| formula | symmetry | system | functional | remark | calculated smallest direct gap [eV] |
|---|---|---|---|---|---|
| RuBi2 | Pnnm | on the lattice of RuSb2 | LAK | doubtful: the gap is so narrow that the bands may be crossed or inverted | 0.539 |
| Tl3AsSe2S | Cm, monoclinic | - | GLLB-SC | - | 1.090 |